DFT results

* a-Ti–Nb–Ta–O (21.2 at.% Ti, 8.5 at.% Nb, 1.9 at.% Ta and 68.4 at.% O): r²SCAN with HSE06's shift (remark: a learned potential made the glass) calculated Tauc gap energy E_T 4.11 eV, refractive index (633 nm) 2.314
* a-Hf–Mg–La–Sr–O (20 at.% Hf, 7.3 at.% Mg, 5.8 at.% La, 5.4 at.% Sr and 61.5 at.% O): r²SCAN with HSE06's shift (remark: a learned potential made the glass) calculated Tauc gap energy E_T 5.56 eV, refractive index (633 nm) 1.979
* a-Si–Ca–Al–Ti–O (20.7 at.% Si, 6.2 at.% Ca, 5.1 at.% Al, 4.3 at.% Ti and 63.8 at.% O): r²SCAN with HSE06's shift (remark: a learned potential made the glass) calculated Tauc gap energy E_T 4.86 eV, refractive index (633 nm) 1.628
* a-Al–Ta–Zr–Si–O (13.4 at.% Al, 12.4 at.% Ta, 6 at.% Zr, 1.7 at.% Si and 66.5 at.% O): r²SCAN with HSE06's shift (remark: a learned potential made the glass) calculated Tauc gap energy E_T 5.00 eV, refractive index (633 nm) 1.963
* a-Ta–Si–O (18.5 at.% Ta, 11.8 at.% Si and 69.7 at.% O): r²SCAN with HSE06's shift (remark: a learned potential made the glass) calculated Tauc gap energy E_T 4.93 eV, refractive index (633 nm) 1.840
* a-Zr–Al–Mg–O (27.4 at.% Zr, 4.9 at.% Al, 2.8 at.% Mg and 64.9 at.% O): r²SCAN with HSE06's shift (remark: a learned potential made the glass) calculated Tauc gap energy E_T 5.22 eV, refractive index (633 nm) 2.091
* a-Al–B–O (24.4 at.% Al, 15.6 at.% B and 60 at.% O): r²SCAN with HSE06's shift (remark: a learned potential made the glass) calculated Tauc gap energy E_T 6.30 eV, refractive index (633 nm) 1.606
* a-La–Sc–Hf–O (14.9 at.% La, 14.9 at.% Sc, 8.4 at.% Hf and 61.7 at.% O): r²SCAN with HSE06's shift (remark: a learned potential made the glass) calculated Tauc gap energy E_T 5.45 eV, refractive index (633 nm) 2.068
* amorphous Hf74Ta14Zr12 oxide: r²SCAN with HSE06's shift (remark: a learned potential made the glass) calculated Tauc gap energy E_T 4.91 eV, refractive index (633 nm) 2.133
* amorphous Sn10Si5S85: r²SCAN with HSE06's shift (remark: a learned potential made the glass; this method failed a lab check: Tauc gap, between like materials) calculated Tauc gap energy E_T 1.26 eV
* amorphous Hf32Te68 oxide: r²SCAN with HSE06's shift (remark: a learned potential made the glass) calculated Tauc gap energy E_T 3.64 eV, refractive index (633 nm) 2.088